First-principles data

| formula | symmetry | system | method | boron-11 quadrupole coupling constant (QCC) [MHz] | quadrupole asymmetry parameter | Voronoi spin population of the atom [electrons] | s-orbital spin population in the atom's PAW sphere [electrons] | p contribution to the site's PAW-sphere spin magnetisation [electrons] |
|---|---|---|---|---|---|---|---|---|
| h-BN | P63/mmc | complex of oxygen replacing nitrogen and a boron vacancy, at the measured lattice, charge -1, spin 1/2, about C2v symmetry, nucleus: B with 3 N at 1.44 to 1.46 Å, 3.8 Å from the atom with the most spin, mean of 2 alike | HSE06 | 3.68 | 0.10 | 0.003 | 0.001 | 0.002 |